Calculated properties

According to PBEsol, InGa2Y2ScN6 [Amm2] has a calculated band gap of 0.00 eV.
At the r2SCAN+SOC level, orthorhombic Zr2PtSi2Ge(100) [Pmn21] (6.0-Å-thick slab) shows a calculated band gap of 0.00 eV.
According to HISS+SOC, cubic IrRhIn2 [Fm-3m] has a calculated band gap of 0.00 eV.
According to HSE06+D3(BJ), GaGeS [C2/m] has a calculated band gap of 0.58 eV.
At the HISS level, cubic MgTi4O8(001) [F-43m] (12.6-Å-thick slab) shows a calculated band gap of 0.00 eV.
According to HSE06, the (110) surface of SrHN [I4mm] (7.9 Å film) (remark: doubtful: the cell's symmetry or starting geometry may have kept it from a lower structure) has a calculated band gap of 1.62 eV.
At the HSE06 level, tetragonal Y3Ru2Zn(110) [P4/mmm] (7.2-Å-thick slab) shows a calculated band gap of 0.00 eV.
According to SOGGA, a film with its surfaces parallel to the (10-10) planes of MgY3N (film thickness ~8 Å, {211}-oriented with respect to the parent cubic axes) has a calculated band gap of 0.00 eV.
At the HSE06 level, tetragonal DyAgTe2 [P-421m] (remark: doubtful) shows a calculated band gap of 1.51 eV.
At the GAM level, hexagonal Ti4ZnGeC2 [P-6m2] shows a calculated band gap of 0.00 eV.
At the HSE06 level, monoclinic LaAlNb2O8 [P2] shows a calculated band gap of 4.77 eV.
According to r2SCAN, tetragonal YMnAu4(110) [P4/mmm] (7.5-Å-thick slab) has a calculated band gap of 0.00 eV.
At the PBEsol+DMFT level, tetragonal TiV2N(100) [P4/nmm] (7.5-Å-thick slab) shows a calculated band gap of 0.00 eV.
At the HISS level, the (10-10) surface of Mn5Ir [P-62m] (15.1 Å film) shows a calculated band gap of 0.00 eV.
According to HSE06, rhombohedral Ag7In6(10-11) [R-3m] (9.6-Å-thick slab) has a calculated band gap of 0.00 eV.
At the HSE12s level, monoclinic ordered Ba2IrAl0.5Ga0.5 [Pm] shows a calculated band gap of 0.00 eV.
At the HSE06 level, the (11-20) surface of Y2C electride [R-3m] (8.9 Å film) shows a calculated band gap of 0.00 eV. Experiment gives bulk Y2C (R-3m) a band gap of 0 eV (metallic, no gap).
According to HSE06, CaMg3CuSe5 [Imm2] has a calculated band gap of 0.00 eV.
At the HSEsol+SOC level, monoclinic ScBiO3 [P21/c] shows a calculated band gap of 3.67 eV.
According to TASK, the (11-20) surface of Y3AsS2 [P-3m1] (9.8 Å film) has a calculated band gap of 0.00 eV.
According to r2SCAN+SOC, orthorhombic MoPd2 [Cmcm] has a calculated band gap of 0.00 eV.
At the r2SCAN+SOC level, orthorhombic Ta4Nb3W3 [Amm2] shows a calculated band gap of 0.00 eV.
At the HSE12s level, a nanosheet of trigonal Sn2Se3 [P-3m1] (2 layers thick) shows a calculated band gap of 0.00 eV.
At the r2SCAN+SOC level, tetragonal In4SbTe3 [I4/mmm] shows a calculated band gap of 0.00 eV.